{"compound": "Y4BTe3", "space_group": "Cmmm", "method": "r2SCAN+rVV10", "average volume of yttrium atoms by Bader partitioning [Å³]": 16.7, "average volume of boron atoms by Bader partitioning [Å³]": 28.4, "average volume of tellurium atoms by Bader partitioning [Å³]": 40.0}
{"compound": "Sr2Ga3Al4Si", "space_group": "P-4m2", "method": "DFT-r2SCAN", "average volume of strontium atoms by Bader partitioning [Å³]": 19.3, "average volume of gallium atoms by Bader partitioning [Å³]": 29.8, "average volume of aluminum atoms by Bader partitioning [Å³]": 13.5, "average volume of silicon atoms by Bader partitioning [Å³]": 29.1}
{"compound": "AuGe12Si16P3", "space_group": "P1", "method": "DFT-r2SCAN", "average volume of gold atoms by Bader partitioning [Å³]": 26.3, "average volume of germanium atoms by Bader partitioning [Å³]": 22.3, "average volume of silicon atoms by Bader partitioning [Å³]": 19.2, "average volume of phosphorus atoms by Bader partitioning [Å³]": 23.1}
{"compound": "GaAg4Ca5", "space_group": "P4/mmm", "method": "DFT-r2SCAN", "average volume of calcium atoms by Bader partitioning [Å³]": 15.1, "average volume of silver atoms by Bader partitioning [Å³]": 34.7, "average volume of gallium atoms by Bader partitioning [Å³]": 34.9}
{"compound": "UCaRbBr6", "space_group": "P-31c", "method": "r2SCAN+U", "average volume of rubidium atoms by Bader partitioning [Å³]": 30.8, "average volume of calcium atoms by Bader partitioning [Å³]": 13.9, "average volume of uranium atoms by Bader partitioning [Å³]": 23.0, "average volume of bromine atoms by Bader partitioning [Å³]": 45.1}
{"compound": "PtNb4Ti4", "space_group": "Fmmm", "method": "DFT-r2SCAN", "average volume of titanium atoms by Bader partitioning [Å³]": 12.3, "average volume of niobium atoms by Bader partitioning [Å³]": 19.5, "average volume of platinum atoms by Bader partitioning [Å³]": 27.2}
{"compound": "Au3CaSi", "space_group": "P4/nmm", "method": "DFT-r2SCAN", "average volume of calcium atoms by Bader partitioning [Å³]": 14.2, "average volume of gold atoms by Bader partitioning [Å³]": 24.8, "average volume of silicon atoms by Bader partitioning [Å³]": 13.2}
{"compound": "VBr4F6", "space_group": "P21/c", "method": "r2SCAN+rVV10", "average volume of vanadium atoms by Bader partitioning [Å³]": 5.7, "average volume of bromine atoms by Bader partitioning [Å³]": 28.5, "average volume of fluorine atoms by Bader partitioning [Å³]": 14.5}
{"compound": "ordered InSb0.5As0.5", "space_group": "I-42d", "method": "r2SCAN+rVV10", "average volume of indium atoms by Bader partitioning [Å³]": 25.4, "average volume of antimony atoms by Bader partitioning [Å³]": 40.7, "average volume of arsenic atoms by Bader partitioning [Å³]": 33.4}
{"compound": "La8Sb3Te4Se", "space_group": "R-3m", "method": "r2SCAN+rVV10", "average volume of lanthanum atoms by Bader partitioning [Å³]": 24.6, "average volume of antimony atoms by Bader partitioning [Å³]": 43.4, "average volume of tellurium atoms by Bader partitioning [Å³]": 43.3, "average volume of selenium atoms by Bader partitioning [Å³]": 35.6}
{"compound": "NiPd2Zn5", "space_group": "I4/mmm", "method": "DFT-r2SCAN", "average volume of nickel atoms by Bader partitioning [Å³]": 13.2, "average volume of palladium atoms by Bader partitioning [Å³]": 16.7, "average volume of zinc atoms by Bader partitioning [Å³]": 12.0}
{"compound": "Sn3Pd4MgSr2", "space_group": "P-4m2", "method": "DFT-r2SCAN", "average volume of strontium atoms by Bader partitioning [Å³]": 19.7, "average volume of magnesium atoms by Bader partitioning [Å³]": 7.6, "average volume of palladium atoms by Bader partitioning [Å³]": 26.8, "average volume of tin atoms by Bader partitioning [Å³]": 25.2}
{"compound": "ScBiSe3", "space_group": "P2_1/m", "method": "r2SCAN+rVV10", "average volume of bismuth atoms by Bader partitioning [Å³]": 24.0, "average volume of scandium atoms by Bader partitioning [Å³]": 10.8, "average volume of selenium atoms by Bader partitioning [Å³]": 34.0}
{"compound": "HgLiRb2Cl5", "space_group": "Cmc2_1", "method": "r2SCAN+rVV10", "average volume of rubidium atoms by Bader partitioning [Å³]": 27.1, "average volume of lithium atoms by Bader partitioning [Å³]": 3.7, "average volume of mercury atoms by Bader partitioning [Å³]": 20.4, "average volume of chlorine atoms by Bader partitioning [Å³]": 33.8}
{"compound": "InPt3Sc2", "space_group": "P-3m1", "method": "DFT-r2SCAN", "average volume of scandium atoms by Bader partitioning [Å³]": 9.9, "average volume of platinum atoms by Bader partitioning [Å³]": 23.4, "average volume of indium atoms by Bader partitioning [Å³]": 15.8}
{"compound": "Bi2Mg5EuSb2", "space_group": "P-3m1", "method": "r2SCAN+rVV10", "average volume of europium atoms by Bader partitioning [Å³]": 22.4, "average volume of magnesium atoms by Bader partitioning [Å³]": 7.9, "average volume of bismuth atoms by Bader partitioning [Å³]": 56.8, "average volume of antimony atoms by Bader partitioning [Å³]": 53.8}
{"compound": "Ba7B4Se13", "space_group": "C2/c", "method": "r2SCAN+rVV10", "average volume of barium atoms by Bader partitioning [Å³]": 27.2, "average volume of boron atoms by Bader partitioning [Å³]": 7.8, "average volume of selenium atoms by Bader partitioning [Å³]": 36.0}
{"compound": "Sn2Ga2La3", "space_group": "Immm", "method": "DFT-r2SCAN", "average volume of lanthanum atoms by Bader partitioning [Å³]": 26.6, "average volume of gallium atoms by Bader partitioning [Å³]": 24.5, "average volume of tin atoms by Bader partitioning [Å³]": 35.9}
{"compound": "MgLa4Te7", "space_group": "Cm", "method": "r2SCAN+rVV10", "average volume of lanthanum atoms by Bader partitioning [Å³]": 23.7, "average volume of magnesium atoms by Bader partitioning [Å³]": 7.0, "average volume of tellurium atoms by Bader partitioning [Å³]": 44.7}
{"compound": "Ru2MnNb", "space_group": "Fm-3m", "method": "DFT-r2SCAN", "average volume of niobium atoms by Bader partitioning [Å³]": 12.7, "average volume of manganese atoms by Bader partitioning [Å³]": 10.8, "average volume of ruthenium atoms by Bader partitioning [Å³]": 17.9}
{"compound": "PbBaTl2Cl6", "space_group": "P2_1/c", "method": "r2SCAN+rVV10", "average volume of thallium atoms by Bader partitioning [Å³]": 31.9, "average volume of barium atoms by Bader partitioning [Å³]": 27.1, "average volume of lead atoms by Bader partitioning [Å³]": 23.8, "average volume of chlorine atoms by Bader partitioning [Å³]": 34.5}
{"compound": "GaCo5Sc5", "space_group": "Cmcm", "method": "DFT-r2SCAN", "average volume of scandium atoms by Bader partitioning [Å³]": 11.9, "average volume of cobalt atoms by Bader partitioning [Å³]": 20.6, "average volume of gallium atoms by Bader partitioning [Å³]": 18.5}
{"compound": "CuNbGe2", "space_group": "P4/nmm", "method": "DFT-r2SCAN", "average volume of niobium atoms by Bader partitioning [Å³]": 14.5, "average volume of copper atoms by Bader partitioning [Å³]": 12.2, "average volume of germanium atoms by Bader partitioning [Å³]": 16.9}
{"compound": "SnNi6Y12", "space_group": "Im-3", "method": "DFT-r2SCAN", "average volume of yttrium atoms by Bader partitioning [Å³]": 20.1, "average volume of nickel atoms by Bader partitioning [Å³]": 26.2, "average volume of tin atoms by Bader partitioning [Å³]": 48.2}
{"compound": "Ta4Fe7Si6", "space_group": "Im-3m", "method": "DFT-r2SCAN", "average volume of tantalum atoms by Bader partitioning [Å³]": 13.1, "average volume of iron atoms by Bader partitioning [Å³]": 11.6, "average volume of silicon atoms by Bader partitioning [Å³]": 13.7}
{"compound": "TlLiGeF6", "space_group": "P312", "method": "DFT-r2SCAN", "average volume of lithium atoms by Bader partitioning [Å³]": 3.0, "average volume of thallium atoms by Bader partitioning [Å³]": 31.9, "average volume of germanium atoms by Bader partitioning [Å³]": 5.5, "average volume of fluorine atoms by Bader partitioning [Å³]": 15.3}
{"compound": "LiLuP4O12", "space_group": "C2/c", "method": "DFT-r2SCAN", "average volume of lithium atoms by Bader partitioning [Å³]": 3.1, "average volume of lutetium atoms by Bader partitioning [Å³]": 11.7, "average volume of phosphorus atoms by Bader partitioning [Å³]": 2.8, "average volume of oxygen atoms by Bader partitioning [Å³]": 15.7}
{"compound": "TmTb2Na3S6", "space_group": "C2/m", "method": "DFT-r2SCAN", "average volume of sodium atoms by Bader partitioning [Å³]": 9.3, "average volume of terbium atoms by Bader partitioning [Å³]": 15.9, "average volume of thulium atoms by Bader partitioning [Å³]": 14.4, "average volume of sulfur atoms by Bader partitioning [Å³]": 32.7}
{"compound": "AlBiO3", "space_group": "R-3c", "method": "DFT-r2SCAN", "average volume of bismuth atoms by Bader partitioning [Å³]": 15.7, "average volume of aluminum atoms by Bader partitioning [Å³]": 3.1, "average volume of oxygen atoms by Bader partitioning [Å³]": 11.7}
{"compound": "Sr2BN2Br", "space_group": "R-3m", "method": "DFT-r2SCAN", "average volume of strontium atoms by Bader partitioning [Å³]": 19.2, "average volume of boron atoms by Bader partitioning [Å³]": 4.2, "average volume of nitrogen atoms by Bader partitioning [Å³]": 24.7, "average volume of bromine atoms by Bader partitioning [Å³]": 38.4}
{"compound": "RuC3O3Br2", "space_group": "C2/m", "method": "r2SCAN+rVV10", "average volume of ruthenium atoms by Bader partitioning [Å³]": 13.5, "average volume of carbon atoms by Bader partitioning [Å³]": 9.5, "average volume of oxygen atoms by Bader partitioning [Å³]": 18.6, "average volume of bromine atoms by Bader partitioning [Å³]": 35.7}
{"compound": "hexagonal MnErO3", "space_group": "P6_3cm", "method": "r2SCAN+U", "average volume of erbium atoms by Bader partitioning [Å³]": 12.1, "average volume of manganese atoms by Bader partitioning [Å³]": 9.2, "average volume of oxygen atoms by Bader partitioning [Å³]": 13.1}